Simulation summary

Q: What does GFN1-xTB (tight binding) give for Al2PAs (space group R3m) ((0001)-plane biaxial strain: -1.2%)?
A: The lowest ω_opt(Γ) (< 0 if imaginary) is 64.67 1/cm.

Q: What does PBEsol give for PbZrO3 (space group P4mm)?
A: The lowest ω_opt(Γ) (< 0 if imaginary) is -57.11 1/cm.

Task: estimate the r²SCAN result for CdZnTe2 (space group P3m1).
Answer: lowest ω_opt(Γ) (< 0 if imaginary) 35.15 1/cm

Q: What does PBEsol give for AlGa3N4 (space group P3m1) (uniaxial ε_[11-20] = -2.25%, ε_⊥ = 0)?
A: The lowest ω_opt(Γ) (< 0 if imaginary) is 103.8 1/cm.

Q: What does PET-OMat-S+D3(BJ) (machine-learned potential) give for WMoTe4 (space group P-6m2)?
A: The lowest ω_opt(Γ) (< 0 if imaginary) is 27.28 1/cm.

Q: What does EAM (force field) give for FeCoPd (space group P3m1)?
A: The lowest ω_opt(Γ) (< 0 if imaginary) is 87.37 1/cm.

Q: What does PET-MAD-S 1.6+D3(BJ) (machine-learned potential) give for InGa3Te4 (space group P3m1)?
A: The lowest ω_opt(Γ) (< 0 if imaginary) is 18.94 1/cm.

Task: estimate the rev-vdW-DF2 result for YLi3 (space group Fm-3m).
Answer: lowest ω_opt(Γ) (< 0 if imaginary) 224.8 1/cm

Task: estimate the PBEsol result for Co2P (space group Fm-3m).
Answer: lowest ω_opt(Γ) (< 0 if imaginary) 309.2 1/cm

As measured, SnO2 (rutile, P42/mnm) has an electronic permittivity of 3.92 (low temperature).
Q: What does LDA give for SnO2 (space group Fd-3m)?
A: The lowest ω_opt(Γ) (< 0 if imaginary) is -119.7 1/cm and the average high-frequency dielectric constant is 2.647.

Q: What does rigid-ion Morse (force field) give for TiSiO4 (space group I-4)?
A: The lowest ω_opt(Γ) (< 0 if imaginary) is 80.52 1/cm.

Task: estimate the PET-OMAD-S (machine-learned potential) result for HfZrNb2S8 (space group C2/m).
Answer: lowest ω_opt(Γ) (< 0 if imaginary) 75.56 1/cm

Q: What does PET-OMat-S (machine-learned potential) give for a sheet of PbCl2?
A: The lowest ω_opt(Γ) (< 0 if imaginary) is 71.76 1/cm.

Task: estimate the PBEsol result for Sr2ZnN2 (space group I4/mmm) ((100)-plane biaxial strain: +1%).
Answer: lowest ω_opt(Γ) (< 0 if imaginary) 108.6 1/cm

Q: What does PET-OMat-S (machine-learned potential) give for CdHgZn3Te5 (space group Cm)?
A: The lowest ω_opt(Γ) (< 0 if imaginary) is 26.65 1/cm.

Q: What does PET-MAD-S 1.6 (machine-learned potential) give for cubic Laves phase SrPd2 (space group Fd-3m)?
A: The lowest ω_opt(Γ) (< 0 if imaginary) is 78.84 1/cm.